compound & case & theory & remark & result \\
\hline
hydroxylated α-cristobalite SiO$_{2}$(101) (single silanols, 4.9 OH/nm²) & band of the rock of CH3 bonded to N (mixed with the antisymmetric deformation of CH3 bonded to N; the highest in wavenumber of 3 such; 2 modes per cell) at the reacting site after the step O-H* + HfCp(NMe2)3 → O-Hf(C5H5)(NMe2)2* + HNMe2, lateral cell size 1.6 nm² & PBEsol & such values missed their lab check in r2SCAN+rVV10; the product may have lower forms & harmonic vibrational frequency (intensity-weighted average) 1232 cm⁻¹ \\
Si (silicon) & carbon–hydrogen complex (C$_{\mathrm{Si}}$–H$_{\mathrm{i}}$), charge 0, C3v symmetry, local vibrational mode: the 3rd highest of 4, 2-fold degenerate & r²SCAN & - & harm. freq. 633 cm⁻¹; harmonic wavenumber for a supercell of 64 lattice sites with single-k-point sampling 637 cm⁻¹; harmonic LVM frequency ω after D-for-H substitution at the defect 594 cm⁻¹; harmonic frequency with ¹³C substituted for ¹²C at the defect C atom 616 cm⁻¹ \\
monoclinic hafnium oxide & carbon–tin complex (C$_{\mathrm{O}}$–Sn$_{\mathrm{Hf}}$), charge +2, at a 3-fold site of O, C1 symmetry, local vibrational mode: the 3rd highest of 3 & r²SCAN & its lab check passed, but had no case like this & harm. freq. 878 cm⁻¹; harmonic frequency with ¹³C substituted for ¹²C at the defect C atom 857 cm⁻¹; harmonic vibrational frequency with ¹⁸O substituted for ¹⁶O at an O site 1.44 Å from the defect C atom 869 cm⁻¹ \\